DFT results

Task: estimate the r2SCAN result for BaAs2 (Pc).
Answer: mass per unit volume 5.27 g cm⁻³, energy relative to the most stable decomposition products -1 meV atom⁻¹ and E_coh per atom 3.56 eV atom⁻¹